Within DFT-r2SCAN, Sc6Si (P-1) is found to have a formation energy of -0.25 eV atom⁻¹.
Within r2SCAN+rVV10, molybdenum monosulfide (MoS) (Pm, No. 6) is found to have a crystal density of 6.16 g/cm^3, a formation energy with respect to competing phases of 45 meV/atom, a cohesive energy per atom of 5.24 eV atom⁻¹ and a D(EF) of 0.18 per eV per atom.
Within DFT-r2SCAN, V2NiSbPo (P-6m2) (remark: not an altermagnet, but too close in energy to one to be ranked) is found to have a degree of spin polarisation of a current flowing in the best direction of 0.00 %, a maximum altermagnetic spin splitting of 0.00 eV and an average altermagnetic spin splitting of 0.000 eV.
Co2Hf2NbN5 (P2/m) was studied in DFT-r2SCAN, where its theoretical bandgap energy equals 0.00 eV.